First-principles data

Calculations on V2Ru (P-3m1, #164) with PET-OMat-S (machine-learned potential) yield a mean atomic volume of 13.4 Å³/atom.

Calculations on ordered Cs0.5K0.25Rb0.25CaSb (I4mm, #107) (-0.5% uniaxial strain along [100]) with r²SCAN yield a calculated energy band gap of 1.94 eV.

With r²SCAN+SOC, we obtain for TaSb2 (tantalum diantimonide) (Immm, #71) a N(E) within ~0.2 eV of E_F of 0.764 states/eV per atom.

Calculations on SrPd2Sn (C2/m) with PET-MAD-S 1.6 (machine-learned potential) yield a maximum phonon frequency at Γ (simulation cell) of 196.8 cm^-1.